Calculated properties

At the r2SCAN+rVV10 with HSE06 band edges level, F-43m InP(110) on F-43m GaAs(110) (remark: this method missed its lab check) shows a CBO (InP − GaAs) of -0.31 eV. Measurements on the interface of InP with GaAs find a conduction band offset of 0.43 eV (in size).